First-principles data

- indium gallium oxide (amorphous, 2 In per 1 Ga), O atom (bonded to 3 In and 1 Ga at 2.01 to 2.24 Å), pristine, quenched model 4: HSE06 on r²SCAN geometries (remark: such values missed their lab check; a learned potential made the glass) quadrupole coupling C_Q of ¹⁷O -2.51 MHz
- amorphous In-Ga oxide (In:Ga = 1:5), O atom (bonded to 1 In and 2 Ga; 3.27 Å from the defect) at an O vacancy with one H 3.2 Å away (charge -1; as H on metal; the missing O was bonded to 3 Ga; the metals nearest to the vacant site are Ga at 1.6 Å, In at 1.8 Å, Ga at 2.1 Å, Ga at 3.1 Å and Ga at 3.4 Å): HSE06 on r²SCAN geometries (remark: such values missed their lab check; a learned potential made the glass; metals trap two of the electrons, and in HSE06 such forms are almost never as stable as charge +1) quadrupole coupling C_Q of ¹⁷O 5.15 MHz
- am-In<sub>2</sub>O<sub>3</sub>, O atom (bonded to 4 In; 3.05 Å from the defect) at interstitial H (charge -1; as H on metal; nearest metals In at 1.7 Å, In at 3.1 Å, In at 3.1 Å, In at 3.2 Å and In at 3.5 Å): DFT (r2SCAN) (remark: such values missed their lab check; a learned potential made the glass; usually not the lowest form at this charge; includes a lasting rearrangement of the glass) quadrupole coupling C_Q of ¹⁷O 2.44 MHz, field-gradient asymmetry η 0.56
- amorphous indium gallium zinc oxide with an atomic ratio of In:Ga:Zn = 2:3:1, O atom (bonded to 1 In, 1 Ga and 2 Zn; 2.80 Å from the defect) at interstitial H (charge -1; as a hydroxyl; nearest metals Ga at 2.4 Å, Zn at 2.6 Å, In at 2.8 Å, Ga at 3.0 Å and Ga at 3.1 Å): DFT (r2SCAN) (remark: such values missed their lab check; a learned potential made the glass; metals trap two of the electrons, and in HSE06 such forms are almost never as stable as charge +1; includes a lasting rearrangement of the glass) quadrupole coupling C_Q of ¹⁷O 2.56 MHz, field-gradient asymmetry η 0.44
- amorphous In-Ga oxide (In:Ga = 3:1), O atom (bonded to 1 In and 2 Ga at 1.83 to 2.21 Å), defect-free, quenched sample 6: DFT (r2SCAN) (remark: such values missed their lab check; a learned potential made the glass) quadrupole coupling C_Q of ¹⁷O 5.92 MHz, field-gradient asymmetry η 0.44
- amorphous indium gallium zinc oxide with an atomic ratio of In:Ga:Zn = 1:4:1, O atom (bonded to 3 Ga; 2.52 Å from the defect) at interstitial H (charge -1; as H on metal; nearest metals Ga at 1.7 Å, Zn at 1.8 Å, Ga at 2.8 Å, Ga at 3.0 Å and Ga at 3.1 Å): DFT (r2SCAN) (remark: such values missed their lab check; a learned potential made the glass; usually not the lowest form at this charge) quadrupole coupling C_Q of ¹⁷O 5.66 MHz, field-gradient asymmetry η 0.46
- indium gallium oxide (amorphous, 1 In per 2 Ga), O atom (bonded to 2 In and 1 Ga; 3.04 Å from the defect) at an O vacancy holding two H (charge +2; as one H on metal and a hydroxyl; the missing O was bonded to 2 In and 1 Ga; nearest metals Ga at 1.9 Å, In at 2.7 Å, Ga at 3.0 Å, Ga at 3.2 Å and In at 3.4 Å): HSE06 on r²SCAN geometries (remark: such values missed their lab check; a learned potential made the glass) quadrupole coupling C_Q of ¹⁷O 6.17 MHz
- amorphous InGaZnO4 (cooled at 3 K/ps), O atom (bonded to 2 In, 1 Ga and 1 Zn; 2.73 Å from the defect) at interstitial H (charge +1; as a hydroxyl; nearest metals Zn at 2.3 Å, Zn at 2.4 Å, Zn at 2.5 Å, Ga at 2.6 Å and In at 2.9 Å): HSE06 on r²SCAN geometries (remark: such values missed their lab check; a learned potential made the glass; includes a lasting rearrangement of the glass) quadrupole coupling C_Q of ¹⁷O 3.28 MHz
- gallium zinc oxide (amorphous, 2 Ga per 1 Zn), O atom (bonded to 1 Ga and 3 Zn; to 1 Ga and 2 Zn without the defect; 2.69 Å from the defect) at interstitial H (charge -1; as H on metal; nearest metals Ga at 1.6 Å, Zn at 1.8 Å, Ga at 2.9 Å, Ga at 3.2 Å and Zn at 3.2 Å): LAK on r²SCAN geometries (remark: such values missed their lab check; a learned potential made the glass; usually not the lowest form at this charge; the sign means little, as η is near 1) quadrupole coupling C_Q of ¹⁷O 3.37 MHz
- gallium zinc oxide (amorphous, 1 Ga per 1 Zn), O atom (bonded to 2 Ga and 1 Zn; to 2 Ga and 2 Zn without the defect; 2.03 Å from the defect) at an O vacancy (charge +2; the missing O was bonded to 2 Ga and 1 Zn; nearest metals Zn at 1.6 Å, Ga at 2.2 Å, Ga at 2.6 Å, Zn at 3.2 Å and Ga at 3.3 Å): DFT (r2SCAN) (remark: such values missed their lab check; a learned potential made the glass; includes a lasting rearrangement of the glass) quadrupole coupling C_Q of ¹⁷O 5.63 MHz, field-gradient asymmetry η 0.59
- amorphous indium gallium zinc oxide with an atomic ratio of In:Ga:Zn = 3:1:1, O atom (bonded to 1 In and 2 Ga at 1.81 to 2.17 Å), pristine, quenched model 7: HSE06 on r²SCAN geometries (remark: such values missed their lab check; a learned potential made the glass) quadrupole coupling C_Q of ¹⁷O 5.07 MHz
- amorphous In-Ga-Zn oxide (In:Ga:Zn = 3:2:1), O atom (bonded to 1 In and 2 Ga; 2.87 Å from the defect) at an O vacancy holding one H (charge -1; as H on metal; the missing O was bonded to 2 In and 2 Ga; nearest metals Ga at 1.6 Å, Ga at 1.7 Å, In at 2.5 Å, In at 2.9 Å and In at 3.5 Å): LAK on r²SCAN geometries (remark: such values missed their lab check; a learned potential made the glass; metals trap two of the electrons, and in HSE06 such forms are almost never as stable as charge +1; includes a lasting rearrangement of the glass) quadrupole coupling C_Q of ¹⁷O 4.12 MHz
- indium zinc oxide (amorphous, 2 In per 1 Zn), O atom (bonded to 4 In; 3.12 Å from the defect) at an O vacancy (charge 0; the missing O was bonded to 1 In and 2 Zn; nearest metals Zn at 1.7 Å, In at 1.8 Å, Zn at 2.4 Å, In at 3.5 Å and In at 3.5 Å): HSE06 on r²SCAN geometries (remark: such values missed their lab check; a learned potential made the glass; includes a lasting rearrangement of the glass) quadrupole coupling C_Q of ¹⁷O 2.72 MHz
- amorphous In-Ga-Zn oxide (In:Ga:Zn = 1:3:2), O atom (neighbours Ga at 1.84 Å (which has 3 O), Ga at 1.89 Å (4 O), Zn at 2.01 Å (4 O); 1.87 Å from the defect) at an O vacancy with one H 3.8 Å away (charge -1; as H on metal; the missing O was bonded to 3 Ga; the metals nearest to the vacant site are Ga at 1.4 Å, In at 2.1 Å, Zn at 2.4 Å, Ga at 3.3 Å and Ga at 3.4 Å): DFT (r2SCAN) (remark: such values missed their lab check; a learned potential made the glass; metals trap two of the electrons, and in HSE06 such forms are almost never as stable as charge +1; the sign means little, as η is near 1) quadrupole coupling C_Q of ¹⁷O 4.27 MHz, field-gradient asymmetry η 0.93
- gallium zinc oxide (amorphous, 5 Ga per 1 Zn), O atom (bonded to 1 Ga and 2 Zn; 3.61 Å from the defect) at interstitial H (charge +1; as a hydroxyl; nearest metals Ga at 2.4 Å, Ga at 2.5 Å, Ga at 2.9 Å, Ga at 3.0 Å and Ga at 3.0 Å): LAK on r²SCAN geometries (remark: such values missed their lab check; a learned potential made the glass) quadrupole coupling C_Q of ¹⁷O 4.71 MHz
- amorphous indium gallium zinc oxide with an atomic ratio of In:Ga:Zn = 2:1:2, O atom (bonded to 2 In and 1 Ga; 3.66 Å from the defect) at an O vacancy holding two H (charge +2; as one H on metal and a hydroxyl; the missing O was bonded to 3 In and 1 Zn; nearest metals Zn at 1.9 Å, In at 2.1 Å, In at 2.2 Å, Ga at 3.7 Å and In at 3.8 Å): LAK on r²SCAN geometries (remark: such values missed their lab check; a learned potential made the glass) quadrupole coupling C_Q of ¹⁷O 4.68 MHz